Relaxed structures from a DFT study of a free-standing 1.11 nm thick (001) film of NiSi (Pnma); 16 atomic layers, both faces Si-terminated and cut 0.59 Å above the next Ni layer, with 5.9 N atoms/nm² adsorbed in an ordered layer on the top face

They can include metastable forms, forms that only their symmetry keeps from distorting, and reference structures, such as a clean host or a free molecule. Many lattices were held, and may come from another functional.

A film (1 N, 8 Ni and 8 Si atoms), relaxed in PBEsol:
17
Lattice="3.3378 0 0 0 5.1166 0 0 0 25.2" pbc="T T F"
Si 0.831 4.083 7.848
Ni 2.5 2.598 8.257
Ni 2.5 5.112 8.906
Si 0.831 1.562 9.383
Si 2.499 3.419 10.406
Ni 0.831 5.002 10.94
Ni 0.831 2.43 11.638
Si 2.499 0.842 12.19
Si 0.83 4.128 13.132
Ni 2.499 2.529 13.717
Ni 2.499 5.089 14.384
Si 0.83 1.56 14.954
Si 2.499 3.404 15.928
Ni 0.83 4.967 16.438
Ni 0.83 2.447 17.089
Si 2.499 0.625 17.68
N 2.499 2.342 17.905

A film (1 N, 8 Ni and 8 Si atoms), relaxed in PBEsol:
17
Lattice="3.3378 0 0 0 5.1166 0 0 0 25.2" pbc="T T F"
Si 0.877 4.122 7.772
Ni 2.545 2.636 8.178
Ni 2.546 0.036 8.828
Si 0.877 1.604 9.319
Si 2.548 3.457 10.332
Ni 0.879 5.041 10.877
Ni 0.88 2.469 11.556
Si 2.549 0.879 12.137
Si 0.881 4.154 13.079
Ni 2.55 2.56 13.646
Ni 2.55 5.108 14.332
Si 0.881 1.61 14.913
Si 2.548 3.462 15.938
Ni 0.88 5.002 16.311
Ni 0.879 2.359 17.099
N 2.552 4.469 17.505
Si 2.548 1.039 17.807

A film (1 N, 8 Ni and 8 Si atoms), relaxed in PBEsol:
17
Lattice="3.3378 0 0 0 5.1166 0 0 0 25.2" pbc="T T F"
Si 0.831 4.26 7.789
Ni 2.499 2.774 8.2
Ni 2.499 0.173 8.842
Si 0.831 1.738 9.33
Si 2.499 3.6 10.349
Ni 0.831 0.065 10.887
Ni 0.831 2.614 11.578
Si 2.499 1.022 12.144
Si 0.831 4.303 13.088
Ni 2.499 2.71 13.66
Ni 2.499 0.149 14.335
Si 0.831 1.733 14.882
Si 2.499 3.599 15.895
Ni 0.831 0.029 16.366
Ni 0.831 2.572 17.028
Si 2.499 1.025 17.763
N 0.831 1.011 18.353

A film (1 N, 8 Ni and 8 Si atoms), relaxed in r2SCAN:
17
Lattice="3.3378 0 0 0 5.1166 0 0 0 25.2" pbc="T T F"
Si 0.831 4.262 7.746
Ni 2.499 2.78 8.177
Ni 2.499 0.167 8.809
Si 0.831 1.738 9.302
Si 2.499 3.603 10.318
Ni 0.831 0.075 10.879
Ni 0.831 2.62 11.555
Si 2.499 1.02 12.148
Si 0.831 4.299 13.069
Ni 2.499 2.698 13.676
Ni 2.499 0.137 14.334
Si 0.831 1.736 14.909
Si 2.499 3.598 15.912
Ni 0.831 0.037 16.399
Ni 0.831 2.578 17.048
Si 2.499 1.053 17.819
N 0.831 0.977 18.391
